| Formula | Symmetry | Case | Theory | out-of-plane strain normal to (0001) [%] |
|---|---|---|---|---|
| ordered Sn0.75Si0.25O2 | R-3, no. 148 | -0.5% (0001) biaxial strain | DFT-PBEsol | 0.262 |
| hexagonal GeSb4Te7 | P-3m1 | +1.2% biaxial strain in the (0001) plane | r²SCAN+rVV10 | -1.326 |
| YCrO3 | R-3c | -1.5% biaxial strain in the (0001) plane | DFT-PBE | 1.445 |
| Al3As2P | P3m1, no. 156 | +0.5% (0001) biaxial strain | DFT-PBEsol | -0.271 |